DFT results

At the r2SCAN on HSE06 geometries level, P on C's site next to Ti on Si's site in 4H-SiC (space group P63mc) (4H polytype, charge 0, spin 1/2, on the quasi-cubic site of C and the quasi-cubic site of Si, about Cs symmetry, nucleus: Si with 4 C at 1.84 to 1.94 Å, 2.69 Å from the atom with the most spin, mean of 2 alike) (remark: not fully relaxed) shows a spin density integrated over the atom's Voronoi cell of 0.024 electrons. According to PBEsol on HSE06 geometries, C on Si's site next to interstitial K in alpha-quartz SiO2 (space group P3221) (charge 0, spin 1/2, about C1 symmetry, nucleus: Si with 4 O at 1.60 to 1.62 Å, 2.86 Å from the atom with the most spin) has a spin density integrated over the atom's Voronoi cell of 0.020 electrons. According to hybrid DFT (HSE06), Mn_{Hf} in ordered Hf0.5Zr0.5O2 (space group Pc, no. 7) (polar orthorhombic phase, Hf and Zr in alternate (001) planes, charge -2, spin 5/2, about C1 symmetry, nucleus: Zr with 7 O at 2.06 to 2.26 Å, 3.43 Å from the atom with the most spin) has a spin density integrated over the atom's Voronoi cell of 0.002 electrons and a d-orbital spin population in the atom's PAW sphere of 0.001 electrons. According to r2SCAN on HSE06 geometries, the Y_{Hf}–F_{O} pair in ferroelectric orthorhombic hafnium oxide (charge -1, spin 1/2, on the O site with 3 Hf at a mean 2.10 Å, about C1 symmetry, nucleus: Hf with 7 O at 2.04 to 2.27 Å, 5.75 Å from the atom with the most spin) (remark: this charge is never the stable one; the electron may be partly the host's own) has a spin density integrated over the atom's Voronoi cell of 0.004 electrons. According to DD-PBE0 on HSE06 geometries, Cr on Ti's site in anatase TiO2 (space group I41/amd) (charge 0, spin 1, about C2v symmetry, nucleus: Ti with 6 O at 1.94 to 1.98 Å, 3.75 Å from the atom with the most spin, mean of 2 alike) has a spin density integrated over the atom's Voronoi cell of 0.004 electrons. At the hybrid DFT (HSE06) level, Bi_{Si} in diamond cubic silicon (space group Fd-3m, no. 227) (charge 0, spin 1/2, about Td symmetry, nucleus: Si with 4 Si at 2.36 Å, 3.86 Å from the atom with the most spin, mean of 12 alike) (remark: the cell is far too small for this state) shows a spin density integrated over the atom's Voronoi cell of 0.009 electrons, a N_p↑ − N_p↓ in the atom's PAW sphere of 0.001 electrons and a d-orbital spin population in the atom's PAW sphere of 0.001 electrons. According to PBEsol on HSE06 geometries, the O_{i}–Ge_{La} pair in A-type lanthanum oxide (charge +2, spin 1/2, about C1 symmetry, nucleus: La with 7 O at 2.31 to 2.72 Å, 3.64 Å from the atom with the most spin) has a spin density integrated over the atom's Voronoi cell of 0.007 electrons. At the PBEsol on HSE06 geometries level, the V_{Ge}–In_{Ge} pair in α-germanium (at the measured lattice, charge -2, spin 1/2, about C2h symmetry, nucleus: In with 6 Ge at 2.83 to 2.86 Å, part of the defect, 2.85 Å from the atom with the most spin) (remark: probably depends on the cell's size; sensitive to the k-mesh) shows a spin density integrated over the atom's Voronoi cell of 0.011 electrons. According to hybrid DFT (HSE06), Au_{Al} in wurtzite aluminum nitride (space group P63mc, no. 186) (charge -1, spin 1/2, about C3v symmetry, nucleus: Au with 4 N at 2.15 to 2.20 Å, part of the defect and with the most spin) has a spin density integrated over the atom's Voronoi cell of 0.396 electrons, a N_s↑ − N_s↓ in the atom's PAW sphere of -0.009 electrons, a N_p↑ − N_p↓ in the atom's PAW sphere of 0.038 electrons and a d-orbital spin population in the atom's PAW sphere of 0.346 electrons. At the r2SCAN on HSE06 geometries level, P_{In} in ZB indium phosphide (charge +1, spin 1/2, about C3v symmetry, nucleus: In with 4 P at 2.54 to 2.61 Å, 6.44 Å from the atom with the most spin, mean of 3 alike) (remark: its structure isn't quite that of the measured centre) shows a spin density integrated over the atom's Voronoi cell of 0.014 electrons. At the hybrid DFT (HSE06) level, Tc on Ge's site in rutile GeO2 (space group P42/mnm) (charge +2, spin 1/2, about D2h symmetry, nucleus: Ge with 6 O at 1.85 to 1.99 Å, 3.5 Å from the atom with the most spin, mean of 4 alike) shows a spin density integrated over the atom's Voronoi cell of 0.004 electrons, a N_s↑ − N_s↓ in the atom's PAW sphere of 0.001 electrons, a N_p↑ − N_p↓ in the atom's PAW sphere of 0.002 electrons and a d-orbital spin population in the atom's PAW sphere of 0.001 electrons. At the hybrid DFT (HSE06) level, Ti_{Ga} in 3C-gallium phosphide (charge -1, spin 1, about Td symmetry, nucleus: P with 4 Ga at 2.35 to 2.36 Å, 5.97 Å from the atom with the most spin, mean of 12 alike) shows a spin density integrated over the atom's Voronoi cell of 0.003 electrons and a N_p↑ − N_p↓ in the atom's PAW sphere of 0.001 electrons.